Computed values

[r2SCAN+rVV10] amorphous B0.48C0.13N0.39 (ρ = 3.109 g/cm³) (remark: a learned potential made the glass; the glass is under strong stress; this method failed its lab check; its conductivities tend to be low): thermal conductivity (Allen-Feldman, 100 K) = 0.459 W/m-K, thermal conductivity (Allen-Feldman, 150 K) = 0.901 W/m-K, thermal conductivity (Allen-Feldman, 200 K) = 1.36 W/m-K, thermal conductivity (Allen-Feldman, 250 K) = 1.79 W/m-K, thermal conductivity (Allen-Feldman, 400 K) = 2.69 W/m-K, thermal conductivity (Allen-Feldman, 500 K) = 3.05 W/m-K
[r²SCAN] Fe0.67Ni0.05Si0.1P0.18 glass (remark: a learned potential made the glass): harmonic heat capacity at 100 K = 0.251 J/(g K), harmonic heat capacity at 150 K = 0.350 J/(g K), harmonic heat capacity at 200 K = 0.405 J/(g K), harmonic heat capacity at 250 K = 0.438 J/(g K), harmonic heat capacity at 300 K = 0.458 J/(g K), harmonic heat capacity at 400 K = 0.480 J/(g K)